Formula  Space group  System  Method  ion-clamped dielectric constant passed to AMSET
NaLiAg6Ni2Pd2O12  R3  temperature: 600, bands: hse06, carriers: electrons, doping: 19  perturbation theory (r2SCAN+U)  11.7
InGa3O6  R-3  temperature: 300, bands: hse06, carriers: electrons, doping: 19  perturbation theory (r2SCAN)  4.2
AgCu3O2  I4_132  temperature: 600, bands: hse06, carriers: holes, doping: 19  perturbation theory (r2SCAN+U)  6.6
In5As3Se3  Pmm2  -  perturbation theory (r2SCAN)  9.1
SnAs2  Pbam  temperature: 900, bands: hse06, carriers: holes, doping: 19  perturbation theory (r2SCAN)  14.4
Pd3SnO8  P2_1/c  temperature: 900, bands: hse06, carriers: electrons, doping: 19  perturbation theory (r2SCAN)  13.9
Zn2SnSiAs4  I-42m  temperature: 900, bands: hse06, carriers: electrons, doping: 19  perturbation theory (r2SCAN)  12.7
rock-salt BaSe  Fm-3m  temperature: 300, bands: hse06, carriers: holes, doping: 19  perturbation theory (r2SCAN)  4.8
Ag2BeSiTe4  I-4  temperature: 600, bands: hse06, carriers: electrons, doping: 19  perturbation theory (r2SCAN)  9.0
B2O3  Pbca  temperature: 300, bands: hse06, carriers: electrons, doping: 19  perturbation theory (r2SCAN)  2.9
Ag3Cu8AuO6  C2/m  temperature: 600, bands: hse06, carriers: electrons, doping: 19  perturbation theory (r2SCAN+U)  7.1
KLi4Mg2Bi2Sb  R3m  temperature: 600, bands: hse06, carriers: electrons, doping: 19  perturbation theory (r2SCAN)  9.2
Cs2KSb  P6_3/mmc  temperature: 300, bands: hse06, carriers: holes, doping: 19  perturbation theory (r2SCAN)  6.1
CdSb-type ZnAs  -  temperature: 900, bands: hse06, carriers: holes, doping: 19  perturbation theory (r2SCAN)  16.5
Cs2KBi  P63/mmc  temperature: 600, bands: hse06, carriers: holes, doping: 19  perturbation theory (r2SCAN)  6.7
MgCdTe4  R-3  temperature: 900, bands: hse06, carriers: electrons, doping: 19  perturbation theory (r2SCAN)  10.5
InGaO3  R-3  temperature: 300, bands: hse06, carriers: electrons, doping: 19  perturbation theory (r2SCAN)  4.3
Y2Bi4O8Te  P4/mmm  temperature: 900, bands: hse06, carriers: electrons, doping: 19  perturbation theory (r2SCAN)  6.3
LaOSe  I41/acd  temperature: 900, bands: hse06, carriers: electrons, doping: 19  perturbation theory (r2SCAN)  6.6
Li3Zr3TiNi4In3Pb  Cm  temperature: 300, bands: hse06, carriers: holes, doping: 19  perturbation theory (r2SCAN)  23.2
beta-InSe  P63/mmc  -  perturbation theory (r2SCAN)  7.1
LuAgMgTe3  R3m  temperature: 600, bands: hse06, carriers: electrons, doping: 19  perturbation theory (r2SCAN)  7.1
Hg2Ni3O8  C2/m  temperature: 600, bands: hse06, carriers: holes, doping: 19  perturbation theory (r2SCAN+U)  10.5
InGaTe3Se2  Cm  temperature: 300, bands: hse06, carriers: electrons, doping: 19  perturbation theory (r2SCAN)  11.7
Hg2WO4  C2/c  temperature: 600, bands: hse06, carriers: holes, doping: 19  perturbation theory (r2SCAN+U)  5.6
Th2Ni2InBi  I-42d  temperature: 900, bands: hse06, carriers: electrons, doping: 19  perturbation theory (r2SCAN)  28.4
AgHg2AlTe4  I-42m  temperature: 600, bands: hse06, carriers: holes, doping: 19  perturbation theory (r2SCAN)  10.5
Mg2Sn2AsP3  C2  -  perturbation theory (r2SCAN)  8.5
Li3PbBi3Te7  R3  temperature: 600, bands: hse06, carriers: electrons, doping: 19  perturbation theory (r2SCAN)  18.0
Th3P4-type Th3Sb4  -  temperature: 600, bands: hse06, carriers: holes, doping: 19  perturbation theory (r2SCAN)  26.1
CuCdAuSiTe4  Pc  -  perturbation theory (r2SCAN)  11.2
ScGe2SbTe6  R3  temperature: 600, bands: hse06, carriers: electrons, doping: 19  perturbation theory (r2SCAN)  12.9